Calculated properties

According to ωB97X-D3(BJ), the Co(CH2CHCH2)(CO)3 + CH3OH → Co(CH3O)(CO)3 + CH3CHCH2 protolysis transition state in the gas phase (on the S = 1 surface) has a breaking Co–C bond length of 2.46 Å, a Co–C Mayer BO (bond being broken) of 0.51, a breaking H–O bond length of 1.16 Å, a H–O Mayer BO (bond being broken) of 0.50, a Co···O separation in the nascent bond of 1.98 Å and a Mayer bond order between the bond-forming Co and O atoms of 0.40.
At the ωB97X-D3(BJ) level, the gas-phase ligand-exchange TS for Co(CH2CHCH2)(CO)3 + Si2H6 → CoH(CO)3 + CH2CHCH2SiH2SiH3 (on the singlet potential energy surface) (remark: a structure keeps a stray imaginary mode) shows a breaking Co–C bond length of 2.30 Å, a Co–C Mayer BO (bond being broken) of 0.37, a breaking Si–H bond length of 2.66 Å, a Si–H Mayer BO (bond being broken) of 0.03, a Co···H separation in the nascent bond of 1.48 Å and a Mayer bond order between the bond-forming Co and H atoms of 0.75.
At the PBE0-D3(BJ) level, gaseous Co(CO)2(NO)(PMe3) shows a d(Co-C), centre to ligand of 1.775 Å, a d(Co-N), centre to ligand of 1.641 Å, a d(Co-P), centre to ligand of 2.184 Å, a q_IAO of the central Co of 0.60 e and a Q_Bader of the central Co of 0.57 e.
At the ωB97X-D3(BJ) level, the homogeneous gas reaction in which Co(CH2CHCH2)(CO)3 and SiH2Cl2 swap ligands to yield CoH(CO)3 and SiHCl2CH2CHCH2 shows a bond length r(Co–C) (reactant 1, reacting bond) of 1.99 Å, a Mayer's bond order for the reacting cobalt-carbon bond in the first-listed reactant of 1.93, a net charge on the Co atom in reactant 1 by Hirshfeld partitioning of -0.02 e, a r(Si-H) for the reacting bond of reactant 2 of 1.47 Å, a second-reactant Mayer bond order for the Si–H bond that undergoes reaction of 0.94 and a Hirshfeld (stockholder) charge of silicon in the second reactant of 0.35 e.
According to ωB97X-D3(BJ), the transition state of the gas-phase reaction CoCp(CO)2 + SiCl(OSiH3)3 → CoCl(CO)2 + Si(OSiH3)3(cyclo[CHCHCHCHCH]) (triplet path; second reactant: a molecular model of a chloride; surface modeled: silica) has a breaking Co–C bond length of 2.17 Å, a Co–C Mayer BO (bond being broken) of 1.33, a breaking Si–Cl bond length of 2.60 Å, a Si–Cl Mayer BO (bond being broken) of 0.34, a Co···Cl separation in the nascent bond of 2.39 Å and a Mayer bond order between the bond-forming Co and Cl atoms of 0.53.
At the ωB97X-D3(BJ) level, the transition state of the gas-phase protolysis CoCp(CO)2 + HCOOH → Co(HCOO)(CO)2 + CpH (triplet path) shows a breaking Co–C bond length of 2.28 Å, a Co–C Mayer BO (bond being broken) of 0.95, a breaking H–O bond length of 1.29 Å, a H–O Mayer BO (bond being broken) of 0.40, a Co···O separation in the nascent bond of 2.09 Å and a Mayer bond order between the bond-forming Co and O atoms of 0.39.
According to ωB97X-D3(BJ), the Co(CH2CHCH2)(CO)3 + N2H4 → Co(NH2NH)(CO)3 + CH3CHCH2 protolysis transition state in the gas phase (on the singlet potential energy surface) has a breaking Co–C bond length of 2.24 Å, a Co–C Mayer BO (bond being broken) of 0.69, a breaking H–N bond length of 1.36 Å, a H–N Mayer BO (bond being broken) of 0.36, a Co···N separation in the nascent bond of 1.93 Å and a Mayer bond order between the bond-forming Co and N atoms of 0.74.
According to ωB97X-D3(BJ), the product complex of the gas-phase reaction CoCp(CO)2 + C6H5OH → Co(OC6H5)(CO)2 + CpH (singlet; second reactant: a molecular model of a phenolic hydroxyl; surface modeled: an oxidised carbon mask, or a resist) has a Co–C separation for the bond that undergoes scission in the reaction of 2.03 Å, a MBO(Co–C) for the bond broken during the reaction of 2.54, a H–O separation for the bond that undergoes scission in the reaction of 2.30 Å, a MBO(H–O) for the bond broken during the reaction of 0.02, a r(Co–O) for the bond made in the reaction of 1.97 Å and a Mayer bond order (MBO) of the Co–O bond created during the reaction of 0.60.
According to ωB97X-D3(BJ), the transition state for formation of Co(SiH3)(CO)3 and CH3CHCH2 from Co(CH2CHCH2)(CO)3 and SiH4 by homogeneous vapor-phase silylation (on the singlet potential energy surface) has a breaking Co–C bond length of 2.11 Å, a Co–C Mayer BO (bond being broken) of 0.74, a breaking H–Si bond length of 2.49 Å, a H–Si Mayer BO (bond being broken) of 0.05, a Co···Si separation in the nascent bond of 2.28 Å and a Mayer bond order between the bond-forming Co and Si atoms of 0.81.
According to ωB97X-D3(BJ), gaseous CoMe⁺ (quartet, cation of: methylcobalt) has a Co–C interatomic distance of 1.918 Å.
At the ωB97X-D3(BJ) level, gaseous Co(CO)⁺ (triplet, cation of: carbonylcobalt) shows a Co–C interatomic distance of 1.911 Å.
According to ωB97X-D3(BJ), the transition state of the gas-phase ligand exchange CoCp2 + AlH3 → CoHCp + AlH2Cp (doublet path, step 1 of 2) has a Co–C separation for the bond that undergoes scission in the reaction of 2.08 Å, a MBO(Co–C) for the bond broken during the reaction of 1.47, an Al–H separation for the bond that undergoes scission in the reaction of 1.61 Å, a MBO(Al–H) for the bond broken during the reaction of 0.83, a r(Co–H) for the bond made in the reaction of 2.36 Å and a Mayer bond order (MBO) of the Co–H bond created during the reaction of 0.13.
At the ωB97X-D3(BJ) level, the ligand-exchange channel of the gas-phase Co(CH2CHCH2)(CO)3 + SiH3N(CH3)2 reaction leading to Co(N(CH3)2)(CO)3 + SiH3CH2CHCH2 shows a bond length r(Co–C) (reactant 1, reacting bond) of 1.99 Å, a Mayer's bond order for the reacting cobalt-carbon bond in the first-listed reactant of 1.93, a net charge on the Co atom in reactant 1 by Hirshfeld partitioning of -0.02 e, a r(Si-N) for the reacting bond of reactant 2 of 1.72 Å, a second-reactant Mayer bond order for the Si–N bond that undergoes reaction of 1.11 and a Hirshfeld (stockholder) charge of silicon in the second reactant of 0.34 e.
At the ωB97X-D3(BJ) level, the product complex of the gas-phase reaction CoCp(CO)2 + Si(NH2)4 → Co(NHSi(NH2)3)(CO)2 + CpH (singlet; second reactant: a molecular model of an amino group; surface modeled: silicon nitride) shows a Co–C separation for the bond that undergoes scission in the reaction of 3.66 Å, a MBO(Co–C) for the bond broken during the reaction of 0.00, a H–N separation for the bond that undergoes scission in the reaction of 2.69 Å, a MBO(H–N) for the bond broken during the reaction of 0.03, a r(Co–N) for the bond made in the reaction of 1.87 Å and a Mayer bond order (MBO) of the Co–N bond created during the reaction of 0.69.
At the ωB97X-D3(BJ) level, the gas-phase reaction CoCp2 + Si(NH2)4 → Co(NHSi(NH2)3)Cp + CpH (second reactant: a molecular model of an amino group; surface modeled: silicon nitride) shows a bond length r(Co–C) (reactant 1, reacting bond) of 2.08 Å, a Mayer's bond order for the reacting cobalt-carbon bond in the first-listed reactant of 2.18, a net charge on the Co atom in reactant 1 by Hirshfeld partitioning of 0.12 e, a r(H-N) for the reacting bond of reactant 2 of 1.01 Å and a second-reactant Mayer bond order for the H–N bond that undergoes reaction of 0.95.
At the ωB97X-D3(BJ) level, gaseous CoMe2⁻ (triplet, anion of: dimethylcobalt) shows a cobalt–carbon distance (centre to ligand) of 2.020 Å and a bond angle ∠(C–Co–C) of 180 deg.
At the ωB97X-D3(BJ) level, gaseous Co(C2H4)⁺ (triplet, cation of: (ethylene)cobalt) shows a cobalt–carbon distance (centre to ligand) of 2.096 Å.
At the ωB97X-D3(BJ) level, the transition state of the gas-phase ligand exchange Co(CH2CHCH2)(CO)3 + SiH3N(CH3)2 → Co(N(CH3)2)(CO)3 + SiH3CH2CHCH2 (triplet path) shows a breaking Co–C bond length of 2.57 Å, a Co–C Mayer BO (bond being broken) of 0.25, a breaking Si–N bond length of 1.87 Å, a Si–N Mayer BO (bond being broken) of 0.68, a Co···N separation in the nascent bond of 2.05 Å and a Mayer bond order between the bond-forming Co and N atoms of 0.44.
At the ωB97X-D3(BJ) level, gaseous Co(CO)(NO)(NCMe)⁺ (doublet, cation of: (acetonitrile)(carbonyl)(nitrosyl)cobalt) shows a cobalt–carbon distance (centre to ligand) of 1.942 Å, a minimum Co–N distance between central atom and ligand of 1.770 Å, a longest Co–N distance from the central atom to a ligand of 1.984 Å, a smallest carbon–cobalt–nitrogen angle of 103 deg, a widest angle at cobalt between Co–C and Co–N bonds of 119 deg and a bond angle ∠(N–Co–N) of 137 deg.
At the ωB97X-D3(BJ) level, gaseous CoMe (name: methylcobalt) shows a Co–C interatomic distance of 1.932 Å.